Computed values

crystal; symmetry; functional; result
ordered In₀.₅Al₀.₅GaO₃; R3; DFT (PBEsol); "shear modulus (Hill average) 89.72 GPa; Young's modulus (Hill average) 234.9 GPa; elastic constant C11 362.8 GPa; elastic constant C12 167.2 GPa; elastic constant C13 120.5 GPa; elastic constant C33 315.8 GPa"
PdNiGe₂; Pmn2₁; PET-OMat-S (machine-learned potential); "shear modulus (Hill average) 43.14 GPa; Young's modulus (Hill average) 115.8 GPa"
Mg₂ZnCd₃O₆; Cm; SevenNet-l3i5 (machine-learned potential); "shear modulus (Hill average) 27.96 GPa; Young's modulus (Hill average) 76.96 GPa; highest zone-centre vibration of the computed cell 557.9 cm⁻¹; energy of mixing from MgZn2O3 and MgCd2O3 in the P3m1 structure 9.512 meV/atom; Poisson's ratio (Hill average) 0.376; longitudinal speed of sound in a polycrystal 5.220 km/s"
K₆Cl₅Br; C2/m; DFT (PBEsol); "shear modulus (Hill average) 9.62 GPa; Young's modulus (Hill average) 24.49 GPa"
CsTlClI; P4mm; PET-OMat-S+D3(BJ) (machine-learned potential); "shear modulus (Hill average) 3.45 GPa; Young's modulus (Hill average) 9.42 GPa; elastic constant C11 21.96 GPa; elastic constant C12 15.53 GPa; elastic constant C13 3.40 GPa; elastic constant C33 20.12 GPa"
Hg4Zn2Se2STe3; Pm; Stillinger-Weber (force field); "shear modulus (Hill average) 18.01 GPa; Young's modulus (Hill average) 48.49 GPa; highest zone-centre vibration of the computed cell 395.3 cm⁻¹; energy of mixing from Hg4Zn2Se3Te3 and Hg4Zn2S3Te3 in the Pm structure 0.424 meV/atom"
Ti₂VW₃N₆; Imm2; MACE-MPA-0 (machine-learned potential); "shear modulus (Hill average) 159.4 GPa; Young's modulus (Hill average) 416.8 GPa; highest zone-centre vibration of the computed cell 494.4 cm⁻¹; energy of mixing from VWN2 and TiWN2 in the Imm2 structure -0.366 meV/atom; Poisson's ratio (Hill average) 0.307; longitudinal speed of sound in a polycrystal 7.128 km/s"
TiMoN2; P-6m2; PET-OMAD-S (machine-learned potential); "shear modulus (Hill average) 194.0 GPa; Young's modulus (Hill average) 478.1 GPa; elastic constant C11 548.0 GPa; elastic constant C12 160.5 GPa; elastic constant C13 156.0 GPa; elastic constant C33 641.8 GPa"